Simulation summary

Q: What does r2SCAN shifted to the HSE06 gap give for At1 Ca2 N2 (C2/c)?
A: The index of refraction at 589 nm is 2.25.

Task: estimate the r2SCAN+U+rVV10 shifted to the HSE06 gap result for Br12 K4 O1 Ti4 (C2/m).
Answer: index of refraction at 589 nm 2.16 and coefficient of direct absorption for 589 nm light 30 per μm

Q: What does r2SCAN shifted to the HSE06 gap give for Fe1 K1 Lu1 S3 (Cm)?
A: The index of refraction at 589 nm along a principal axis tilted 33° from a is 2.10, the RI at 589 nm (along b) is 2.26 and the n(589 nm) at 51° from c is 2.79.

Q: What does r2SCAN+U shifted to the HSE06 gap give for Ba2 Br8 Ce1 Rb1 (P2/m)?
A: The n(589 nm) at 15° from c is 1.60, the index of refraction at 589 nm along a principal axis tilted 14° from a is 1.62 and the RI at 589 nm (along b) is 1.64.

Q: What does r2SCAN+U+rVV10 shifted to the HSE06 gap give for Cl8 Hg2 Ni1 Tl2 (C2/m)?
A: The RI at 589 nm (along b) is 2.00, the n(589 nm) at 22° from c is 2.03 and the index of refraction at 589 nm along a principal axis tilted 38° from a is 2.22.

Q: What does r2SCAN+rVV10 shifted to the HSE06 gap give for As2 K4 Pt1 (R-3m)?
A: The index of refraction at 589 nm is 1.53.

Q: What does r2SCAN shifted to the HSE06 gap give for Cr1 O6 Os1 Sr1 (P312)?
A: The index of refraction at 589 nm is 1.23.

Task: estimate the r2SCAN+U+rVV10 shifted to the HSE06 gap result for ZnMn3O10 (P1).
Answer: index of refraction at 589 nm along a principal axis tilted 56° from a 2.25 and refractive index n at 27° from [010] (λ = 589 nm) 2.26

Q: What does r2SCAN shifted to the HSE06 gap give for Cl1 F6 K2 (C2/m)?
A: The index of refraction at 589 nm is 3.60.

Q: What does r2SCAN+U shifted to the HSE06 gap give for O12 Ta1 Ti5 (C2/m)?
A: The index of refraction at 589 nm is 2.05.

Q: What does r2SCAN+U shifted to the HSE06 gap give for Ca1 Mo2 O10 P2 (C2/c)?
A: The index of refraction at 589 nm is 1.76.

Q: What does r2SCAN+rVV10 shifted to the HSE06 gap give for Sn1 Sr2 Te3 (Immm)?
A: The index of refraction at 589 nm is 2.94.

Q: What does r2SCAN+U shifted to the HSE06 gap give for Eu1 Mn1 O3 Rb1 (Cmcm)?
A: The index of refraction at 589 nm is 0.63.

Q: What does r2SCAN shifted to the HSE06 gap give for LaPtO3 (Pbcm)?
A: The index of refraction at 589 nm is 1.51.

Q: What does r2SCAN shifted to the HSE06 gap give for NaAgCu2F8 (I-4)?
A: The index of refraction at 589 nm is 1.04.

Q: What does r2SCAN+U shifted to the HSE06 gap give for Fe1 O5 V2 (Cmcm)?
A: The index of refraction at 589 nm is 1.49.

Task: estimate the r2SCAN shifted to the HSE06 gap result for SRO (Cm).
Answer: index of refraction at 589 nm 2.95

Task: estimate the r2SCAN shifted to the HSE06 gap result for F5 K1 (P-1).
Answer: n(589 nm) at 39° from c 1.29, refractive index n at 10° from [010] (λ = 589 nm) 1.85 and index of refraction at 589 nm along a principal axis tilted 44° from a 2.15

Q: What does r2SCAN shifted to the HSE06 gap give for Ba1 F4 (R-3m)?
A: The index of refraction at 589 nm is 2.26 and the Abbe number Vd is 4.5.

Q: What does r2SCAN+rVV10 shifted to the HSE06 gap give for Rb2 S3 Tc1 (C2/m)?
A: The refractive index n at 8° from [010] (λ = 589 nm) is 2.08, the index of refraction at 589 nm along a principal axis tilted 11° from a is 2.34 and the refractive index n for 589 nm light polarised almost normal to the a–b plane is 2.79.

Q: What does r2SCAN shifted to the HSE06 gap give for Cr1 O8 Pa2 Pb1 (Cmmm)?
A: The index of refraction at 589 nm is 1.77.

Task: estimate the r2SCAN shifted to the HSE06 gap result for K3 O6 Sr2 Tc1 (C2/m).
Answer: index of refraction at 589 nm 1.39

Q: What does r2SCAN shifted to the HSE06 gap give for Ag3 Cl1 F3 (P-1)?
A: The index of refraction at 589 nm is 1.61.

Q: What does r2SCAN+U shifted to the HSE06 gap give for Ce5 O12 Ta2 (C2/m)?
A: The index of refraction at 589 nm is 1.70.

Q: What does r2SCAN+rVV10 shifted to the HSE06 gap give for C30H12F6N2O2S4 (P-1)?
A: The index of refraction at 589 nm is 3.48.

Q: What does r2SCAN shifted to the HSE06 gap give for TlCoVS3 (P21/m)?
A: The index of refraction at 589 nm along a principal axis tilted 30° from a is 3.25, the RI at 589 nm (along b) is 3.41 and the n(589 nm) at 52° from c is 3.27.

Q: What does r2SCAN+rVV10 shifted to the HSE06 gap give for Cl1 F1 O1 Ru1 (Imm2)?
A: The a-axis refractive index at 589 nm is 2.37, the RI at 589 nm (along b) is 9.31 and the refractive index at 589 nm for light polarized along c is 2.09.

Q: What does r2SCAN shifted to the HSE06 gap give for Li2IrO3 (P-1)?
A: The n(589 nm) at 27° from c is 2.31, the refractive index n at 57° from [010] (λ = 589 nm) is 2.90 and the index of refraction at 589 nm along a principal axis tilted 30° from a is 5.35.

Task: estimate the r2SCAN+U shifted to the HSE06 gap result for Li5 Ni3 O10 Sn2 (P-1).
Answer: index of refraction at 589 nm 1.66

Q: What does r2SCAN+U shifted to the HSE06 gap give for F6 Ti1 U1 (Immm)?
A: The index of refraction at 589 nm is 0.33.

Task: estimate the r2SCAN+rVV10 shifted to the HSE06 gap result for C16H15 (P-1).
Answer: index of refraction at 589 nm 1.60

Q: What does r2SCAN+rVV10 shifted to the HSE06 gap give for Au1 Cl6 Cs2 Cu1 (I4/mmm)?
A: The index of refraction at 589 nm is 1.30.